Simulation summary

Within HISS, rutile germanium dioxide [P42/mnm, no. 136] (remark: doubtful: it includes the strain energy of another functional's geometry) is found to have an energy relative to the Pa-3 structure of -261.8 meV/atom.